compound  symmetry  system  functional  remark  result
ordered Hf0.5Zr0.5O2  Cmmm  substitutional Fe on the Hf site  DFT (r2SCAN)  -  Bader charge of the Fe atom (defect charge +1) 2.01 e; Bader charge of the Fe atom (defect charge 0) 1.98 e; Bader charge of the Fe atom (defect charge -1) 1.92 e; Bader charge of the Fe atom (defect charge -2) 1.49 e; Bader charge of the Fe atom (defect charge -3) 1.32 e
copper(I) oxide  Pn-3m  substitutional Fe on the Cu site  DFT (r2SCAN)  -  Bader charge of the Fe atom (defect charge +1) 1.01 e; Bader charge of the Fe atom (defect charge 0) 0.79 e
2H-molybdenum disulphide  P6_3/mmc  substitutional Fe on the Mo site  r2SCAN+rVV10  this charge state isn't settled  Bader charge of the Fe atom (defect charge 0) 0.88 e
diamond cubic Si  Fd-3m  Fe on Si's site  DFT (r2SCAN)  may be far off, from a poor partition  Bader charge of the Fe atom (defect charge 0) 0.17 e; Bader charge of the Fe atom (defect charge -1) -0.25 e
β-silicon nitride  -  substitutional Fe on the Si site  DFT (r2SCAN)  -  Bader charge of the Fe atom (defect charge 0) 1.60 e; Bader charge of the Fe atom (defect charge -1) 1.59 e; Bader charge of the Fe atom (defect charge -2) 1.26 e
Fe on W's site in free-standing monolayer 2H-WSe2  -  -  hybrid DFT (HSE06)  such sites, shapes and spins missed their lab check  Bader charge of the Fe atom (charge -2) 1.07 e
tetragonal zirconium dioxide  -  interstitial Fe  DFT (r2SCAN)  -  Bader charge of the Fe atom (defect charge +6) 1.72 e; Bader charge of the Fe atom (defect charge +4) 1.70 e; Bader charge of the Fe atom (defect charge +3) 1.46 e; Bader charge of the Fe atom (defect charge +1) 0.97 e; Bader charge of the Fe atom (defect charge 0) 0.71 e
ordered Ga0.125Al0.875N  Cm  substitutional Fe on the Al site, an ordered alloy, on the 2a site with 4 N neighbours at a mean 1.90 Å  DFT (r2SCAN)  -  Bader charge of the Fe atom (defect charge +2) 1.57 e; Bader charge of the Fe atom (defect charge +1) 1.55 e; Bader charge of the Fe atom (defect charge 0) 1.53 e; Bader charge of the Fe atom (defect charge -1) 1.17 e